First-principles data

Q: What does r2SCAN with HSE06 band edges give for interstitial Au in wurtzite BeO in P63mc (in the growth that favours it most, with chemical potentials relative to the elements of 0 eV for Au) (remark: a lower state may be missing; an unsure finite-size correction; not checked against measurements)?
A: The charge-state +4 formation energy (EF at the VB maximum) is 4.57 eV, the charge-state +3 formation energy (EF at the VB maximum) is 4.76 eV and the charge-state +2 formation energy (EF at the VB maximum) is 5.77 eV.

Task: estimate the HSE06 result for Fe migration by the interstitial mechanism in ZrSiO4 in I41/amd (path: the lowest for long-range travel along one line, charge +3) (remark: the supercell may bias an open shell's anisotropy; not checked against measurements).
Answer: lowest eigenvalue of the saddle-point elastic dipole tensor relative to the orientation-averaged ground state (positive for lattice expansion) -2.0 eV, middle principal value of the elastic dipole difference between the transition state and the orientational average of the ground state, positive for expansion 1.4 eV and largest principal value of the saddle-point elastic dipole tensor relative to the orientationally averaged ground-state dipole tensor (positive for lattice expansion) 3.9 eV

Q: What does LAK on r2SCAN geometries give for a Zn atom (bonded to 4 O; 3.09 Å from the defect) at an O vacancy with one H 4.1 Å away (charge -1; as H on metal; the missing O was bonded to 1 In and 3 Zn; the metals nearest to the vacant site are In at 1.4 Å, Zn at 1.8 Å, Zn at 2.1 Å, Zn at 2.7 Å and Zn at 3.3 Å) in non-crystalline In-Zn oxide of metal composition In:Zn = 1:3 (remark: such values missed their lab check; a learned potential made the glass; it may ionize in a larger cell; metals trap two of the electrons, and in HSE06 such forms are almost never as stable as charge +1)?
A: The ⁶⁷Zn quadrupolar coupling constant C_Q is -26.1 MHz.

Q: What does r2SCAN on HSE06 geometries give for a defect pair of S incorporated on the O sublattice and C incorporated on the O sublattice (SO–CO) in α-quartz SiO2 (charge +1, spin 1/2, about C1 symmetry, nucleus: O with 2 Si at 1.61 to 1.62 Å, 2.69 Å from the atom with the most spin)?
A: The CQ(¹⁷O) is -4.77 MHz and the spin density integrated over the atom's Voronoi cell is 0.028 electrons.

Task: estimate the PBEsol result for the band of the symmetric Mo-C stretch of C bonded to Mo and O (one mode per cell) at the reacting site after the step Mo(CO)6 → Mo(CO)5* + CO* on Al(111) with no preadsorbed species (cell area 1.1 nm²) (remark: the product may have lower forms).
Answer: bond length averaged over the stretching bonds 2.000 Å

Task: estimate the transition-state theory on HSE06-D3(BJ)//r2SCAN+rVV10 result for the etch step (*C)2(*CF)CF + HF(g) → (*C)2CF2 + *CHF (HF breaking the C-C dimer bond) on diamond(100)-(2×1) with 1 F per dimer carbon (2 per dimer) (1.01 nm² surface cell) (remark: r2SCAN+rVV10 missed its lab check on barriers).
Answer: log10(r/s⁻¹) for barrier crossing per vacant site from the gas at 1 Torr and 25 °C -108.5, log10(r/s⁻¹) for barrier crossing per vacant site from the gas at 1 Torr and 250 °C -60.9 and log10(r/s⁻¹) for barrier crossing per vacant site from the gas at 1 Torr and 600 °C -35.5

Task: estimate the r2SCAN+rVV10 result for a capacitor at V = 0 (film: wurtzite Zn0.67Mg0.33O (0001), both electrodes: ZrN (111) with Zr termination) (8 cation planes thick, ordered alloy with zigzag chains of the rarer cation, rock-salt ZrN strained to fit the film, single domain, at the interface that the polarization points toward) (remark: not checked against measurements; an interface reacted).
Answer: 2D density of O(film)···Zr(electrode) close contacts 33.0 per nm², minimum distance between O in the film and Zr in the electrode 2.18 Å, average O–Zr contact length (O in the film, Zr in the electrode) 2.20 Å, 2D density of Zn(film)···Zr(electrode) close contacts 7.3 per nm², minimum distance between Zn in the film and Zr in the electrode 3.55 Å and average Zn–Zr contact length (Zn in the film, Zr in the electrode) 3.55 Å

Q: What does binary-encounter-Bethe (BEB) theory on G0W0 levels//ωB97X-D3(BJ) give for gaseous S(OtBu)2 (name: bis(tert-butoxo)sulfur) (remark: not checked against measurements)?
A: The kiz (Maxwellian, Te = 2 eV) is 7.1e-16 m³/s, the kiz (Maxwellian, Te = 3 eV) is 5.6e-15 m³/s, the kiz (Maxwellian, Te = 5 eV) is 3.7e-14 m³/s and the kiz (Maxwellian, Te = 10 eV) is 2e-13 m³/s.

Task: estimate the r2SCAN+rVV10//rev-vdW-DF2 result for HI* dissociation into H* and I* on C6H6-covered Mo(110) (C6H6 coverage 1.7 nm⁻²) (surface cell area 1.75 nm²) (remark: the same calculation in rev-vdW-DF2 missed its lab check on clean surfaces' barriers; the clean surface was searched harder than the layer; the clean surface's cell may differ in width; the clean surface's value is doubtful).
Answer: change in transition-state energy from the clean surface, with both energies relative to the gas 0.04 eV

Q: What does LAK on r2SCAN geometries give for cubic In2O3 (space group Ia-3) in which Te replaces 3.12% of the In atoms (9.5×10²⁰ cm⁻³) (periodic supercell, dopant charge state q = 0, site next to 6 O, undoped r2SCAN cell parameters, site point group 3, SOC not included) (remark: not checked against measurements; another form is close in energy, and other methods may prefer it)?
A: The Fermi-surface band velocity as a fraction of the undoped band's, corrected for folding by the dopant superlattice is 0.90, the retained spectral weight (unfolded band, Fermi surface) is 84 %, the fraction of the band's weight on tellurium at the Fermi surface is 2.9 % and the wavefunction weight of the undoped band on the replaced atom at kF is 1.8 %.

Q: What does r2SCAN ΔSCF on r2SCAN+rVV10 geometries give for an N atom (in C2H8N, which has no bond to the surface; bonded to 2 H and 2 C; donating 2 H bonds to O) of reacted HNMe2 (turned into C2H8N (with H from the slab, with no bond to the surface)) on AlN(0001) surface with 3/4 of the topmost Al atoms terminated by OH and the remaining 1/4 by H2O (surface coverage 1.00 nm⁻²) (remark: not checked against measurements; the slab has an unscreened polarization field; the surface is metastable, as it has a lower form; other products may be lower)?
A: The ΔEB(N 1s) vs. gas-phase HNMe2 N bonded to H and 2 C is 1.50 eV, the initial-state part of the N 1s shift (relative to N bonded to H and 2 C in gaseous HNMe2) is 2.79 eV and the final-state (screening) part of the N 1s shift (relative to N bonded to H and 2 C in gaseous HNMe2) is -1.29 eV.

Task: estimate the PBEsol + non-self-consistent spin-orbit coupling on rescaled r2SCAN geometries result for a suspended (110)-oriented film, 2.33 nm in thickness, of AlOs in Pm-3m (11 atomic layers thick, [001] transport direction, T = 300 K) (remark: not checked against measurements).
Answer: width-normalized ballistic conductance at ΔEF = -0.2 eV 32.5 G₀/nm, width-normalized ballistic conductance at ΔEF = -0.1 eV 32.2 G₀/nm, width-normalized ballistic conductance at ΔEF = +0.1 eV 30.5 G₀/nm and width-normalized ballistic conductance at ΔEF = +0.2 eV 28.0 G₀/nm

Task: estimate the LAK on r2SCAN geometries result for an O atom (neighbours Ga at 1.92 Å (which has 4 O), In at 2.14 Å (4 O), In at 2.17 Å (6 O); 1.97 Å from the defect) at an O vacancy with one H 3.7 Å away (charge 0; as H on metal; the missing O was bonded to 1 In and 2 Ga; the metals nearest to the vacant site are In at 1.7 Å, Ga at 1.8 Å, In at 2.7 Å, Ga at 2.8 Å and Ga at 3.2 Å) in amorphous InGaZnO_x (In/Ga/Zn molar ratio 1/2/1) (remark: not checked against measurements; a learned potential made the glass; it may ionize in a larger cell; this form is never the stable one in HSE06).
Answer: isotropic hyperfine interaction constant of the ¹⁷O nucleus -71.0 MHz, ¹⁷O hyperfine coupling Axx (smallest-magnitude principal value) -56.0 MHz, principal value of A(¹⁷O) with the second-largest magnitude -56.0 MHz and oxygen-17 principal hyperfine parameter A of largest magnitude -100 MHz

Task: estimate the RPBE//rev-vdW-DF2 result for the reaction Ir(Me-amd)(CO)2* → Ir(Me-amd)(CO)* + CO* on Ir(111) precovered with 1.9 Me-amd per nm² (1.61 nm² cell, Me-amd: N,N'-dimethylacetamidinate).
Answer: saddle-point energy with respect to the gaseous reactant 0.45 eV and change in transition-state energy from the clean surface, with both energies relative to the gas 1.09 eV

Task: estimate the rev-vdW-DF2 result for the band of the O-H stretch of weakly hydrogen-bonded OH bonded to two Hf (the higher in wavenumber of 2 such; one mode per cell) at the reacting site after the step O-H* + (O)2HfCl2* → (O)3HfCl* + HCl (earlier: HfCl4 binds at O-H and loses Cl as HCl, then the grafted group loses Cl as HCl to another O-H; one surface proton had also moved) on hydroxylated m-HfO2(001) surface at a bridging OH coverage of 7.6 nm⁻² (cell area 1.1 nm²) (remark: such values missed their lab check in r2SCAN+rVV10; the product may have lower forms).
Answer: harmonic wavenumber 3593 1/cm

Task: estimate the r2SCAN+rVV10 result for the band of the scissor of CH2 bonded to C and N (mixed with the antisymmetric deformation of CH3 bonded to C; the higher in wavenumber of 2 such; one mode per cell) at the reacting site before the step N-Hf(NH2)(NEtMe)2* + NH3 → N-Hf(NH2)2(NEtMe)* + HNEtMe (earlier: Hf(NEtMe)4 binds at N-H and loses NEtMe as HNEtMe, then NH3 replaces the grafted group's NEtMe with NH2, releasing HNEtMe) on (0001)-oriented β-Si3N4 with 6.0 NH2 and 6.0 NH surface species per nm² (cell area 1.5 nm²) (remark: such values missed their lab check in r2SCAN+rVV10).
Answer: harmonic wavenumber 1503 1/cm and harmonic band position after H → D exchange 1104 1/cm

Task: estimate the HSE06 at r2SCAN's lattice result for a defect pair of a F interstitial defect and Sn incorporated on the Ga sublattice (F_i–Sn_Ga) in GaN (charge 0, Cs symmetry, local vibrational mode: the 2nd highest of 6, mostly of atoms other than the defect's F).
Answer: harmonic wavenumber 796 1/cm

Task: estimate the optB86b-vdW on r2SCAN geometries result for vanadium incorporated on the Si sublattice in TiSi2 in Cmcm (most stable of the symmetry-inequivalent sites) (remark: not checked against measurements).
Answer: defect formation energy of dissolved V, chemical potentials fixed by bulk V and bulk Si 0.64 eV

Q: What does r²SCAN give for a Zn atom (bonded to 4 O at 1.91 to 2.01 Å) in amorphous In-Ga-Zn oxide (In:Ga:Zn = 1:4:1) (defect-free, quenched sample 3) (remark: such values missed their lab check; a learned potential made the glass)?
A: The ⁶⁷Zn quadrupolar coupling constant C_Q is -16.2 MHz and the electric-field-gradient (EFG) asymmetry η is 0.15.

Q: What does rev-vdW-DF2 give for Mn3 cluster on freestanding monolayer MoS2 with one in 16 top S atoms missing (most stable configuration found, no reaction with the surface) (remark: the same calculation in r2SCAN+rVV10 missed its lab check; each separated part has a vacancy of its own; rests on an intact structure that is metastable against reacting with the surface; the flat form isn't level)?
A: The binding energy per atom relative to isolated adatoms (positive = bound) is -0.88 eV and the detachment energy of one atom to an isolated adatom is -0.88 eV.

Task: estimate the RPBE//rev-vdW-DF2 result for SiHCl3 adsorbed on the Si-terminated TaSi2(10-12) surface pre-covered by 15.7 F nm⁻² (surface cell area 1.53 nm²) (remark: the same calculation in rev-vdW-DF2 missed its lab check on clean surfaces; the surface itself rearranges; the layer rearranges into a lower form than its reference; an adsorbed state may be short-lived; the layer has a lower arrangement that the search missed; the search may have missed a lower arrangement of the layer; may include a further rebuilding of the surface).
Answer: shift in adsorption energy vs. the clean surface (positive if weaker) -0.05 eV

Task: estimate the harmonic transition-state theory on rev-vdW-DF2 result for (CH3)2NNH2* dissociation to CH3N(CH2)NH2* and H* on the PhEt-covered Ru(0001) surface (1.3 PhEt/nm²) (1.59 nm² cell, PhEt: ethylbenzene) (remark: this method missed its lab check on clean surfaces' barriers; any barrier to entering the layer is left out; may be too fast, as any rise to the separated fragments isn't counted).
Answer: log₁₀ of the reaction probability per gas-surface collision at 300 °C, without blocking by the layer 0.0

Q: What does r²SCAN give for a defect pair of an As-site vacancy and Si incorporated on the As sublattice (VAs–SiAs) in GaAs (net magnetization 0 μB (q = +2), 1 μB (q = +1)) (remark: one charge is never the lowest (negative U); this method missed its lab check)?
A: The (+2/+1) CTL above the VBM is 0.18 eV and the (+2/+1) CTL below the CBM is 0.78 eV.

Q: What does r2SCAN-D4//ωB97X-D3(BJ) give for the gas-phase reaction Mo((CH3)3CN)2(N(CH3)2)2 + SiH3OH → Mo((CH3)3CN)2(N(CH3)2)(OSiH3) + HN(CH3)2 (second reactant: a molecular model of a lone silanol, in its smallest model; surface modeled: silica) (remark: not checked against measurements)?
A: The H(products) − H(reactants) at 298 K is -45.4 kJ mol⁻¹.

Task: estimate the r²SCAN result for Rh on Si's site in MoSi2 in I4/mmm (rich limits set by the pure elements or spontaneous vacancies, ignoring other compounds) (remark: not checked against measurements; may not be converged with the cell's size).
Answer: Rh impurity formation energy in the Mo-rich limit, referenced to bulk Rh 2.00 eV and Rh impurity formation energy in the Si-rich limit, referenced to bulk Rh 2.71 eV

Q: What does r2SCAN molecular dynamics give for the recoil ejection of Mg from the surface of initially bare MgO(100), then modified (O replaced by 2 F: 2.8 per nm²) (kick along the outward normal to the Mg atom, which has 4 Mg-F bonds to the surface and is outermost, 1.41 nm² cell at 0 K, one trajectory after a recoil of 16.22 eV)?
A: The magnetization integrated over the atomic spheres of the Mg at 4.79 fs is 0.00 μB, the magnetization integrated over the atomic spheres of the Mg at 9.8 fs is 0.00 μB, the magnetization integrated over the atomic spheres of the Mg at 14.41 fs is 0.00 μB, the magnetization integrated over the atomic spheres of the Mg at 20.87 fs is 0.08 μB, the magnetization integrated over the atomic spheres of the Mg at 28.7 fs is 0.19 μB and the magnetization integrated over the atomic spheres of the Mg at 36.25 fs is 0.22 μB.

Task: estimate the r2SCAN+rVV10 result for polar orthorhombic (Pca21) Hf0.75Zr0.25O2 with Mg on 6.25% of the cation sites and compensating vacancies on 3.12% of the O sites (stress-free, one quasi-random Hf23Zr7Mg2O62 cell).
Answer: crystallographic density 9.032 g/cm3 and effective polar phonon frequency ω_eff 305 1/cm

Task: estimate the binary-encounter-Bethe (BEB) theory on G0W0 levels//ωB97X-D3(BJ) result for gaseous CO(OH)2 (name: carbonic acid) (remark: not checked against measurements).
Answer: kiz (Maxwellian, Te = 2 eV) 5.1e-17 m³/s, kiz (Maxwellian, Te = 3 eV) 5.9e-16 m³/s, kiz (Maxwellian, Te = 5 eV) 5.2e-15 m³/s and kiz (Maxwellian, Te = 10 eV) 3.4e-14 m³/s

Task: estimate the HSE06 (relaxed in HSE06) result for the O-site F dopant in a-InGaZnO4 (on a threefold-coordinated O site with Ga (1.89, 1.89 Å) and In (2.20 Å) neighbors in the pristine host) (remark: a learned potential made the glass; not checked against measurements; one site in one model; one of its charges may have a lower form; includes a lasting rearrangement of the glass).
Answer: (+1/-1) CTL below the CBM -0.75 eV

Task: estimate the RPBE on r2SCAN geometries result for Ca on V's site in VN in P-6m2 (remark: not checked against measurements; a structure wasn't relaxed in its final electronic state).
Answer: defect formation energy of dissolved Ca, chemical potentials fixed by bulk Ca and bulk V 4.70 eV

Task: estimate the PBEsol result for Mo substituting for Ni at the (011) twin boundary in MnP-type NiSi (one solute atom per 0.66 nm²) (remark: not checked against measurements).
Answer: solute binding energy at the most stable site relative to a substitutional site in bulk NiSi, negative if bound -0.16 eV

Q: What does r2SCAN+rVV10 on r2SCAN geometries give for amorphous ZrSiO4 with one added Ni atom (net charge +1, Fermi energy at midgap, cell average over ground-state sites) (remark: not checked against measurements; a learned potential made the glass)?
A: The heat of solution relative to bulk Ni is 0.60 eV and the insertion energy relative to an isolated Ni atom is -4.25 eV.